compound & case & theory & remark & total intrinsic atomic orbital charge on the outer waters [e] \\
\hline
Ni(NH2OH)(H2O)5²⁺ (aq) & octahedral, triplet, ligand bound by 1 amine N, protonated at O on N; ligand, in any protonation state: hydroxylamine & ωB97M-V/SMD//B3LYP-D4 with 12 explicit outer waters & - & 0.43 \\
[Ru(C2H3N)(H2O)5]³⁺ dissolved in water & octahedral, doublet, ligand bound by 1 N; ligand, in any protonation state: acetonitrile & ωB97M-V/SMD//B3LYP-D4 with 12 explicit outer waters & - & 0.93 \\
aqueous [Cu(C2O4)(H2O)4] & octahedral, doublet, ligand bound by 2 carboxyl O; ligand, in any protonation state: oxalate & ωB97M-V/SMD//B3LYP-D4 with 12 explicit outer waters & - & 0.16 \\
[BF2(OH)(H2O)] species in an aqueous medium & tetrahedral geometry, singlet state & ωB97M-V/SMD//B3LYP-D4 with 12 explicit outer waters & - & 0.22 \\
[In(NH3)(H2O)5]³⁺ dissolved in water & octahedral structure, 2S + 1 = 1 & ωB97M-V/SMD//B3LYP-D4 with 12 explicit outer waters & - & 0.85 \\
aqueous [Cu(NH2OH)(OH)] & linear, singlet, ligand bound by 1 amine N, protonated at O on N; ligand, in any protonation state: hydroxylamine & ωB97M-V/SMD//B3LYP-D4 with 12 explicit outer waters & - & -0.08 \\
MoOF2(OH)2⁻ (aq) & trigonal bipyramidal, doublet & ωB97M-V/SMD//B3LYP-D4 with 12 explicit outer waters & - & -0.15 \\
aqueous [Ca(C2H4NO2)(H2O)5]⁺ & pentagonal bipyramidal, singlet, ligand bound by 2 carboxyl O; ligand, in any protonation state: glycinate & ωB97M-V/SMD//B3LYP-D4 with 12 explicit outer waters & - & 0.16 \\
Fe(C4H5O6)(H2O)4²⁺ (aq) & octahedral, sextet, ligand bound by 1 alcohol OH and 1 carboxyl O, protonated at alcohol O, carboxyl O and coordinated alcohol O; ligand, in any protonation state: L-tartrate & ωB97M-V/SMD//B3LYP-D4 with 12 explicit outer waters & - & 0.76 \\
[Ni(C2H4NO2)(H2O)4]⁺ dissolved in water & octahedral, triplet, ligand bound by 1 amine N and 1 carboxyl O; ligand, in any protonation state: glycinate & ωB97M-V/SMD//B3LYP-D4 with 12 explicit outer waters & - & 0.25 \\
aqueous [As(C2H3O2)(OH)2] & trigonal pyramidal, singlet, ligand bound by 1 carboxyl O; ligand, in any protonation state: acetate & ωB97M-V/SMD//B3LYP-D4 with 12 explicit outer waters & - & -0.01 \\
[Ge(HO2)(OH)3(H2O)] species in an aqueous medium & trigonal bipyramidal, singlet, ligand bound by 1 O, protonated at O; ligand, in any protonation state: peroxide & ωB97M-V/SMD//B3LYP-D4 with 12 explicit outer waters & - & 0.14 \\
SbF6⁻ (aq) & octahedral structure, 2S + 1 = 1 & ωB97M-V/SMD//B3LYP-D4 with 12 explicit outer waters & - & -0.12 \\
[Au(NO3)(H2O)] species in an aqueous medium & linear, singlet, ligand bound by 1 O; ligand, in any protonation state: nitrate & ωB97M-V/SMD//B3LYP-D4 with 12 explicit outer waters & - & 0.14 \\
Ru(C2H3O2)(H2O)5²⁺ (aq) & octahedral, doublet, ligand bound by 1 carboxyl O; ligand, in any protonation state: acetate & ωB97M-V/SMD//B3LYP-D4 with 12 explicit outer waters & a structure keeps a stray imaginary mode & 0.60 \\
[AgCl3(H2O)]²⁻ dianion in the aqueous phase & tetrahedral geometry, singlet state & ωB97M-V/SMD//B3LYP-D4 with 12 explicit outer waters & - & -0.43 \\
TiO(C2H3O2)(OH)2(H2O)2⁻ (aq) & octahedral, singlet, ligand bound by 1 carboxyl O; ligand, in any protonation state: acetate & ωB97M-V/SMD//B3LYP-D4 with 12 explicit outer waters & - & -0.34 \\
[Al(C6H4O2)(H2O)4]⁺ dissolved in water & octahedral, singlet, ligand bound by 2 phenolic O; ligand, in any protonation state: catecholate & ωB97M-V/SMD//B3LYP-D4 with 12 explicit outer waters & - & 0.41 \\
[Ru(C6H6NO6)(H2O)2] species in an aqueous medium & octahedral, doublet, ligand bound by 1 amine N and 3 carboxyl O; ligand, in any protonation state: nitrilotriacetate & ωB97M-V/SMD//B3LYP-D4 with 12 explicit outer waters & - & 0.06 \\
Ru(C6H12NO4)(H2O)2²⁺ (aq) & octahedral, doublet, ligand bound by 2 alcohol OH, 1 amine N and 1 carboxyl O, protonated at coordinated alcohol O ×2; ligand, in any protonation state: bicinate & ωB97M-V/SMD//B3LYP-D4 with 12 explicit outer waters & - & 0.50 \\
[Sr(C4H4O6)(H2O)6] species in an aqueous medium & dodecahedral, singlet, ligand bound by 2 carboxyl O, protonated at alcohol O ×2; ligand, in any protonation state: L-tartrate & ωB97M-V/SMD//B3LYP-D4 with 12 explicit outer waters & - & 0.17 \\
[GeCl3(OH)] species in an aqueous medium & tetrahedral geometry, singlet state & ωB97M-V/SMD//B3LYP-D4 with 12 explicit outer waters & a structure keeps a stray imaginary mode & 0.05 \\
aqueous [ZnF3(H2O)2]⁻ & trigonal bipyramidal, singlet & ωB97M-V/SMD//B3LYP-D4 with 12 explicit outer waters & - & -0.26 \\
Ru(CH3N5)(OH)(H2O)4²⁺ (aq) & octahedral, doublet, ligand bound by 1 ring N, protonated at ring N; ligand, in any protonation state: 5-aminotetrazolate & ωB97M-V/SMD//B3LYP-D4 with 12 explicit outer waters & - & 0.58 \\